1. gaseous Ni(OH)⁺, triplet, cation of: hydroxonickel: ωB97X-D3(BJ) nickel–oxygen distance 1.692 Å
2. (111) face of germanium capped with hydrogen atoms, reaction Si2H6(g) + H* → SiH3* + SiH4(g) (exchange with a surface group; the molecule's Si atom gives one of its own H atoms to the leaving group, and takes the surface's) at a surface Ge atom, 1.25 nm² supercell: ωB97M-V//r²SCAN+rVV10 (remark: not checked against measurements) pre-reaction adsorption energy, negative when bound -0.27 eV, E_rxn (separated products vs. separated reactants) -0.49 eV, reaction energy to the adsorbed product state, referenced to the separated reactants, before desorption -0.68 eV, desorption energy of the gas-phase product 0.19 eV
3. the reaction Ta(CH2)* → Ta* + CH2* on Si-terminated TaSi2(10-12): harmonic transition-state theory on optB88-vdW//rev-vdW-DF2 (remark: the same calculation in rev-vdW-DF2 missed its lab check on barriers; the surface itself rearranges; the barrier may be too low, as DFT didn't follow the whole path) log10 of the reverse reaction rate per site in s⁻¹ at unit coverages and 300 °C 6.9
4. polar orthorhombic (Pca21) ZrO2 with Al on 6.25% of the cation sites and compensating vacancies on 1.56% of the O sites, (001) growth plane, +2% biaxial strain, disorder represented by a single quasi-random Zr30Al2O63 supercell: HSE06 on r²SCAN+rVV10 geometries (remark: not checked against measurements; the polar phase is strongly distorted) calculated bandgap (counting any defect levels) 5.05 eV
5. one Al atom filling a single Si vacancy 0.6 Å beneath the Co/Si-terminated (100) facet of CoSi: r²SCAN+rVV10 on rescaled rev-vdW-DF2 geometries (remark: the same calculation in rev-vdW-DF2 missed its lab check on pure metals; the slab may have a lower magnetic state; the clean slab may be magnetic) substitution energy of Al for Si relative to bulk Al and bulk Si 0.11 eV
6. a-InGaZnO (In:Ga:Zn = 1:3:2), O atom (bonded to 1 In, 1 Ga and 2 Zn; 3.05 Å from the defect) at an O vacancy (charge +2; the missing O was bonded to 1 In, 1 Ga and 1 Zn; nearest metals Zn at 2.4 Å, In at 2.5 Å, Ga at 2.8 Å, Zn at 3.1 Å and Zn at 3.3 Å): r2SCAN (remark: not checked against measurements; a learned potential made the glass; without the cell's charged background, about 0.2 eV higher per unit of positive charge; with the core hole its sign may differ) initial-state O 1s core-level shift (CLS) from the mean O binding energy in the defect-free film 0.30 eV, initial-state oxygen 1s core-electron binding energy minus that of the same atom without the defect -0.15 eV
7. cyclo[CCHCHCHCH]* → cyclo[CCCHCHCH]* + H* on the Si-terminated (10-12) surface of NbSi2: harmonic transition-state theory on RPBE//rev-vdW-DF2 (remark: the surface itself rearranges) base-10 logarithm of the forward reaction rate constant in s⁻¹ at 200 °C 3.6, base-10 logarithm of the forward reaction rate constant in s⁻¹ at 300 °C 5.3, base-10 logarithm of the forward reaction rate constant in s⁻¹ at 400 °C 6.6, log10 of the reverse reaction rate per site in s⁻¹ at unit coverages and 300 °C 2.2
8. rhombohedral ZnInGaO4 (R3m, #160), Fe substituting for Ga, atoms exchanged with reservoirs of the pure elements: r²SCAN with HSE06 band edges (remark: not checked against measurements) formation energy with the Fermi level at midgap 1.23 eV, ground-state defect charge for E_F − E_V = E_g/2 0.00 e